With ωB97M-V/C-PCM//B3LYP-D4, we obtain for the GeH2(GeH3)-GeH3 + HO2⁻ reaction (aqueous Ge-Ge oxidation, cluster model of Ge) (1 mol/L etchant, direct one-step oxidation, no extra explicit H2O) (remark: this method missed its lab check; the change with temperature is unreliable; with so few waters the barrier may be far off; ωB97M-V's barriers for Ge and SiGe are far above those from measured etch rates) a log10 of the pseudo-first-order Eyring rate constant per bond in s⁻¹ at 80 °C and 1 mol/L etchant of 3.7.

Calculations on the aqueous cleavage of the Ge-Ge bond of Ge(OH)2-Ge on an edge of a ten-atom cage cut from germanium and capped with H, as on a (100) face (a cluster model of germanium) by HF2⁻ (3 additional explicit water molecules, 1 M etchant, associative mechanism) with PBE0-D3(BJ)/SMD//B3LYP-D4 (remark: this method missed its lab check; the change with temperature is unreliable; ωB97M-V's barriers for Ge and SiGe are far above those from measured etch rates) yield a log10 of the pseudo-first-order Eyring rate constant per bond in s⁻¹ at 80 °C and 1 mol/L etchant of -5.6.

With PBE0-D3(BJ)/SMD//B3LYP-D4, we obtain for HF2⁻-induced splitting of the Hf–N bond in the oxidized hafnium nitride surface model HfF3-NH2 under aqueous conditions (1 M etchant, 3 more waters treated explicitly, bond from the metal to the incoming group forms first) (remark: this method missed its lab check; the change with temperature is unreliable; the metal has fewer neighbors than in many solids, so may react far more easily than its film; the metal may hold too few waters; ωB97M-V's barriers on metals are below measured ones) a log10 of the pseudo-first-order Eyring rate constant per bond in s⁻¹ at 80 °C and 1 mol/L etchant of 5.2.

Calculations on the aqueous cleavage of the Si-O bond of Si(CH3)2(OH)-OSiH3 (a cluster model of a low-k organosilicate) by HF with HCl (3 further explicit waters, etchant at 1 mol/L, its parts already together, associative path) with ωB97M-V/C-PCM//B3LYP-D4 (remark: this method missed its lab check; the change with temperature is unreliable) yield a base-10 logarithm of the per-bond Eyring rate in s⁻¹ at 80 °C and a pre-associated etchant concentration of 1 mol L⁻¹ of 1.8.

With DLPNO-CCSD(T)/CBS//B3LYP-D4 plus ωB97M-V/SMD solvation, we obtain for the wet-etch step in which aqueous HF2⁻ breaks the Si-O bond of the SiO2 cluster model Si(OSiH3)F2-OSiH3 (2 additional explicit water molecules, 1 M etchant, associative mechanism) (remark: this method missed its lab check; the change with temperature is unreliable) a log10 of the pseudo-first-order Eyring rate constant per bond in s⁻¹ at 80 °C and 1 mol/L etchant of 5.0.

Calculations on the aqueous-phase attack of the OH⁻ ion that cleaves the Si–N bond of SiF3-NHSiH3 (a cluster representing silicon nitride) (6 additional explicit water molecules, 1 M etchant, associative mechanism) with LC-ωPBE-D3(BJ)/SMD//B3LYP-D4 (remark: this method missed its lab check; the change with temperature is unreliable; ωB97M-V's Si-N barriers are far below those from measured etch rates) yield a log10 of the pseudo-first-order Eyring rate constant per bond in s⁻¹ at 80 °C and 1 mol/L etchant of 4.9.

Calculations on Ge–Si bond cleavage in GeH(SiH3)(OH)-SiH3 (SiGe cluster model) by HF2⁻ and NH4⁺ in aqueous solution (adduct-free direct pathway, 1 M etchant as a preformed complex, 3 added explicit waters) with PBE0-D3(BJ)/SMD//B3LYP-D4 (remark: this method missed its lab check; the change with temperature is unreliable; ωB97M-V's barriers for Ge and SiGe are far above those from measured etch rates) yield a base-10 logarithm of the per-bond Eyring rate in s⁻¹ at 80 °C and a pre-associated etchant concentration of 1 mol L⁻¹ of -9.5.

With r2SCAN-D4/SMD//B3LYP-D4, we obtain for the aqueous cleavage of the Si-N bond of Si(NHSiH3)2(NH2)-NHSiH3 (a cluster model of silicon nitride) by HF with HCl (3 further explicit waters, etchant at 1 mol/L, its parts already together, associative path) (remark: this method missed its lab check; the change with temperature is unreliable; ωB97M-V's Si-N barriers are far below those from measured etch rates) a base-10 logarithm of the per-bond Eyring rate in s⁻¹ at 80 °C and a pre-associated etchant concentration of 1 mol L⁻¹ of 8.9.

Calculations on H3PO4-promoted hydrolysis of the Si-O linkage of Si(OH)F2-OH in water (3 additional explicit water molecules, 1 M etchant, associative mechanism) with LC-ωPBE-D3(BJ)/SMD//B3LYP-D4 (remark: this method missed its lab check; the change with temperature is unreliable) yield a log10 of the pseudo-first-order Eyring rate constant per bond in s⁻¹ at 80 °C and 1 mol/L etchant of 5.1 and a log10 of the pseudo-first-order Eyring rate constant per bond in s⁻¹ at 160 °C and 1 mol/L etchant of 4.6.

Calculations on the aqueous cleavage of the Ge-Si bond of GeH2F-SiH3 (a cluster model of SiGe) by HF2⁻ (3 further explicit waters, etchant at 1 mol/L, associative path) with r2SCAN-D4/SMD//B3LYP-D4 (remark: this method missed its lab check; the change with temperature is unreliable; rough, as its top isn't a saddle; ωB97M-V's barriers for Ge and SiGe are far above those from measured etch rates) yield a log10 of the pseudo-first-order Eyring rate constant per bond in s⁻¹ at 80 °C and 1 mol/L etchant of -10.1.

Calculations on the reaction of OH⁻ with the SiGe oxide model cluster Ge(OH)F2-OSiH3 in water that breaks the Ge–O bond (3 additional explicit water molecules, 1 M etchant, associative mechanism) with LC-ωPBE-D3(BJ)/SMD//B3LYP-D4 (remark: this method missed its lab check; the change with temperature is unreliable) yield a log10 of the pseudo-first-order Eyring rate constant per bond in s⁻¹ at 80 °C and 1 mol/L etchant of 4.4.

With PBE0-D3(BJ)/SMD//B3LYP-D4, we obtain for aqueous Ge-O scission with HF as the etching species (Ge(OH)3-OGe(OH)3 cluster for GeO2) (1 additional explicit water molecule(s), etchant 1 mol/L, associative pathway) (remark: this method missed its lab check; the change with temperature is unreliable) a log10 of the pseudo-first-order Eyring rate constant per bond in s⁻¹ at 80 °C and 1 mol/L etchant of 5.8.